formula; space group; functional; remark; result
ordered SrPt2Ge0.5Si1.5; No. 115; r2SCAN; -; "L* value 83; CIELAB a* 2; CIELAB b* (+ yellow, − blue) 13; CIELAB chroma 13"
Ti4IrAg; No. 123; r2SCAN; -; "400–700 nm absorption cross section per volume of a sphere in water in the small-particle limit 13 μm²/μm³; 700–1350 nm absorption cross section per volume of a sphere in water in the small-particle limit 3.4 μm²/μm³"
Mg5NiAg6; Immm; r2SCAN; -; "average QTAIM atomic volume of Mg 6.2 Å³; average QTAIM atomic volume of Ni 14.3 Å³; average QTAIM atomic volume of Ag 26.8 Å³"
Y6NbO12; R-3; r2SCAN; -; "average QTAIM atomic volume of Y 12.4 Å³; average QTAIM atomic volume of Nb 9.1 Å³; average QTAIM atomic volume of O 14.5 Å³"
Y3Pd2Al4; C2/m; r2SCAN; -; electronic density of states at the Fermi level N(EF) 0.36 per eV per atom
Pr2O2Te; No. 139; r²SCAN shifted to the HSE06 gap; 4f levels left out; "theoretical absorption onset relative to the band gap 0.60 eV; direct absorption onset at α = 10 μm⁻¹ 3.16 eV; direct absorption coefficient at 589 nm 0.00 per μm; ideal PCE at 0.5 μm absorber thickness (direct transitions only) 3.9 %"
Cu2WTe4; No. 111; r²SCAN+rVV10; -; "pressure coefficient of the band gap dE_g/dP -67.4 meV/GPa; theoretical band-gap deformation potential dE_g/d ln V 1.55 eV; theoretical volume deformation potential of the minimum direct band gap 0.56 eV; bulk modulus −V(∂P/∂V) 23.0 GPa"
Ba2PrRuO6; No. 12; r2SCAN; -; max. spin moment in a sphere (excl. 4f moments) 1.60 μ_B
CaRhGeSi2; I4mm; r2SCAN; -; "plasma frequency ωp 4.28 eV; Fermi-surface rms average of vF 5.78 ×10⁵ m/s; ρ0 × λ 16.6 ×10⁻¹⁶ Ω m²; lowest Drude plasma frequency 4.17 eV; max. plasma freq. 4.48 eV; ρλ product along the best axis 16.0 ×10⁻¹⁶ Ω m²"
Hg(CF3SO3)2·2H2O; No. 2; r²SCAN+rVV10; -; "shortest H–O bond length 0.98 angstrom; shortest C–F bond length 1.33 angstrom; shortest S–O bond length 1.44 angstrom; shortest Hg–O bond length 2.13 angstrom"
La2Ga3Ge2; No. 12; r2SCAN; -; electronic density of states at the Fermi level N(EF) 0.36 per eV per atom
Gd6NiCl10; No. 2; r²SCAN+rVV10; -; effective mass of electrons 1.40 m0
V12AuGa3; No. 47; r2SCAN; -; "average QTAIM atomic volume of V 12.4 Å³; average QTAIM atomic volume of Au 22.3 Å³; average QTAIM atomic volume of Ga 17.9 Å³"
La3Cu4In2; C2/m; r2SCAN; -; "imaginary dielectric function ε2 (interband only) at 0.5 eV 76; imaginary dielectric function ε2 (interband only) at 0.75 eV 49; imaginary dielectric function ε2 (interband only) at 1 eV 34; imaginary dielectric function ε2 (interband only) at 1.25 eV 28; imaginary dielectric function ε2 (interband only) at 1.5 eV 24; imaginary dielectric function ε2 (interband only) at 2 eV 17"
FeGeMoO6; No. 102; r²SCAN+U; -; magnetic moment 0.00 Bohr magnetons per atom
Sr2CoRhO6; C2/m; r²SCAN+U; -; "average QTAIM atomic volume of Sr 15.4 Å³; average QTAIM atomic volume of Co 7.4 Å³; average QTAIM atomic volume of Rh 9.8 Å³; average QTAIM atomic volume of O 11.9 Å³"
KLiWBr6; No. 163; r²SCAN+U+rVV10; -; formation energy from the elements -1.13 eV per atom
MnGaAm3S7; P63; r2SCAN; -; "size of the Ga NMR quadrupolar coupling CQ 1.95 MHz; highest Ga NQR frequency 0.977 MHz"
CaAg2Zn; No. 63; r2SCAN; -; "size of the Zn NMR quadrupolar coupling CQ 8.23 MHz; highest Zn NQR frequency 2.29 MHz"
KRuIrO6; P312; r2SCAN; -; "electron effective mass in the ab plane 10 m0; effective mass of electrons along the crystallographic c axis 6.4 m0"
MnVO(PO4); No. 2; r²SCAN+U; -; "hole effective mass mh* at 9° to the [01−1] axis 17 m0; hole effective mass mh* at 10° to the [1−1−1] axis 29 m0; hole effective mass mh* at 18° from the (100) normal 41 m0"
Li3Ce2PuS6; No. 12; r2SCAN; -; formation energy from the elements -2.00 eV per atom
Ti2Nb3Mo2; No. 12; r2SCAN; -; formation energy from the elements -0.03 eV per atom
VCrRh6; P-6m2; r2SCAN; -; "plasma frequency ωp 4.42 eV; Fermi-surface rms average of vF 3.60 ×10⁵ m/s; ρ0 × λ 9.56 ×10⁻¹⁶ Ω m²; lowest Drude plasma frequency 3.81 eV; max. plasma freq. 4.70 eV; ρλ product along the best axis 8.66 ×10⁻¹⁶ Ω m²"